DFT results

r²SCAN on HSE06 geometries gives a Ge–Be defect pair (Ge(Al)–Be(Al)) in w-aluminium nitride (charge -1, spin 1/2, about Cs symmetry, nucleus: Al with 4 N at 1.89 to 1.91 Å, 2.94 Å from the atom with the most spin, mean of 2 alike, the higher in isotropic coupling's size of 2 such) (remark: this charge is never the stable one) a ²⁷Al CQ of -2.01 MHz and a Voronoi spin population of the atom of 0.030 electrons.
HSE06 at r²SCAN's lattice predicts that an O–Be defect pair (O(P)–Be(In)) in zincblende indium monophosphide (charge 0, C3v symmetry, local vibrational mode: the 2nd highest of 8, 2-fold degenerate) has a harmonic wavenumber for a supercell of 64 lattice sites with single-k-point sampling of 412 cm-1.
r²SCAN+rVV10 gives polar orthorhombic (Pca21) ZrO2 with Eu on 6.25% of the cation sites and compensating vacancies on 1.56% of the O sites (stress-free, one quasi-random Zr30Eu2O63 cell) (remark: not checked against measurements) an ε∞ (mean) of 4.98.
harmonic transition-state theory on optB88-vdW//rev-vdW-DF2 gives the reaction Mo(C6H6)2* → Mo(cyclo[CCHCHCHCHCH])(C6H6)* + H* on Si-terminated tetragonal MoSi2(112) precovered with 19.4 Mo per nm² (1.65 nm² cell) (remark: the same calculation in rev-vdW-DF2 missed its lab check on clean surfaces' barriers; the surface itself rearranges; an adsorbed state may be short-lived; the barrier may be far too high, as the path may not begin at the reactant's lowest pose; may be too fast, as any rise to the separated fragments isn't counted) a 200 °C forward rate constant, log10(k/s⁻¹) of -2.1, a 300 °C forward rate constant, log10(k/s⁻¹) of 0.6 and a 400 °C forward rate constant, log10(k/s⁻¹) of 2.5.
r²SCAN ΔSCF gives a vacancy–Al defect pair (V(C)–Al(Si)) in 4H-carborundum (4H polytype, charge -1, on the C site with 4 Si at 1.88 to 1.90 Å and the Si site with 4 C at 1.88 to 1.89 Å, atom: Si with 3 C at 1.88 to 1.94 Å, 1.9 Å from the defect) (remark: such values missed their lab check; the ground state's spin is unsure; the frozen core may make Si's shifts 10 to 20% too large) a silicon 2p core-electron binding energy minus its value at the same site in the defect-free lattice of -1.51 eV, a Si 2p BE shift referenced to the mean over Si sites in the pristine host of -1.49 eV, an initial-state component of the silicon 2p XPS chemical shift, referenced to the same crystallographic site in the defect-free host of -1.03 eV and a screening contribution to the Si 2p binding-energy shift with respect to the corresponding site in the pristine crystal of -0.48 eV.
rev-vdW-DF2 gives the reaction Al(iPr-amd)(CH3)2* → Al(iPr-amd)(CH3)* + CH3* on Al/Cu-terminated η2-CuAl(001) (axes b < c < a) (iPr-amd: N,N'-diisopropylacetamidinate) (remark: this method puts whole depositions too far uphill) a reaction energy with each species adsorbed separately of -0.97 eV.
ωB97X-D3(BJ) gives the GeCl₄ + Ga(CH₃)₃ → GeCl₃CH₃ + Ga(CH₃)₂Cl TS (ligand exchange, gas phase) (singlet path) a magnitude of ν_imag of 164 cm-1 and an overall charge on the first reactant's atoms by Hirshfeld (stockholder) partitioning of -0.04 e.
RPBE on rescaled r²SCAN geometries predicts that the As-F pair (As on Si's site and F off-centre on a vacant Si site) in NiSi (Pnma) (MnP type structure, 96-site supercell, 3.00 Å apart, on lattice sites 2.65 Å apart, sharing no host neighbours, F beside 3 Ni) (remark: not checked against measurements; may include binding to the vacancy beside F; the interaction reaches far, so further shells and periodic images may matter) has a binding energy (positive for attraction) of 0.296 eV.
r²SCAN gives H GB diffusion, Σ5 (001) twist boundary in fcc Rh (remark: this method missed its lab check) an Em of interstitial H along [310] of 0.25 eV and an Em of interstitial H along [1̄30] of 0.26 eV.
DD-PBE0 on HSE06 geometries predicts that a N–N defect pair (N(O)–N(O)) in rutile tin(IV) oxide (P4₂/mnm) (charge +1, spin 1/2, about C1 symmetry, nucleus: Sn with 5 O at 2.03 to 2.08 Å and 1 N at 2.13 Å, 2.13 Å from the atom with the most spin) (remark: this charge is never the stable one; the isotropic part lacks core polarization) has a Fermi contact term of the ¹¹⁹Sn hyperfine interaction of 327 MHz and a ¹¹⁹Sn dipolar hyperfine coupling T (A∥ = a_iso + 2T) of 8.87 MHz.
DD-PBE0 on HSE06 geometries predicts that a S–Al defect pair (S(O)–Al(Hf)) in monoclinic hafnium(IV) oxide (P2₁/c) (charge 0, spin 1/2, on the O site with 3 Hf at a mean 2.08 Å, about C1 symmetry, nucleus: O with 3 Hf at 2.09 to 2.12 Å, 3.04 Å from the atom with the most spin) (remark: this charge is never the stable one) has an isotropic ¹⁷O HFCC of -4.70 MHz, a uniaxial hyperfine constant b of the oxygen-17 nucleus (A∥ = a + 2b) of -3.27 MHz, a ¹⁷O NQCC of 1.70 MHz and a Voronoi spin population of the atom of 0.022 electrons.
PBEsol gives the band of the C-C stretch of CH3 bonded to C (mixed with the rock of CH3 bonded to C; bend of CH bonded to two C and Ru; one mode per cell) at the reacting site after the step N-H* + Ru(EtCp)(dmpd) → N-Ru(EtCp)* + Hdmpd (dmpd = 2,4-dimethylpentadienyl) on β-Si₃N₄(0001) with 6.0 NH₂/nm² and 6.0 NH/nm² (1.5 nm² cell) (remark: not checked against measurements; the product may have lower forms) an infrared intensity I⊥ (per cell, field perpendicular to the surface plane) of 2.0 km/mol.
PBEsol gives a 3-atom Bi cluster on Ir(111) (lowest form found, unreacted with the surface) (remark: the same calculation in r2SCAN+rVV10 missed its lab check) a per-atom dissociation energy of the supported cluster into isolated adatoms of -0.09 eV, a ΔE for detaching one adatom to infinite separation on the surface of -0.20 eV and a per-atom atomization energy of the supported cluster, to free atoms and the bare surface of 4.52 eV.
B3LYP-D4/C-PCM predicts that the intermediate in the aqueous oxidation of the Ge-Si bond of GeH3-SiH3 (a cluster model of SiGe) by H2O2 with NH3 (3 further explicit waters, etchant at 1 mol/L, its parts already together, multistep oxidation; at this point: with the bond whole) has a d(Ge–Si) for the bond to the leaving group of 2.418 Å.
RPBE//rev-vdW-DF2 predicts that the reaction AlH3(N(CH3)3)* → AlH3* + N(CH3)3* on Al-terminated RuAl(100) precovered with 2.5 (EtCp) per nm² (1.61 nm² cell) (remark: the barrier may be too high, as the path starts above the reactants' lowest state; the layer rearranges into a higher form than its reference, and a lower one may exist; the search may have missed a lower arrangement of the layer; only an estimate, as no saddle converged; the clean surface's cell may differ in width) has a transition-state destabilization relative to the clean surface, both energies referenced to the gas (positive = less stable) of 1.35 eV.
r²SCAN with semicore states gives an O atom (bonded to 2 In and 2 Ga at 1.96 to 2.26 Å) in amorphous indium gallium oxide with an atomic In:Ga ratio of 1:2 (defect-free, quenched sample 3) (remark: such values missed their lab check; a learned potential made the glass) a ¹⁷O quadrupolar coupling constant C_Q of 3.97 MHz.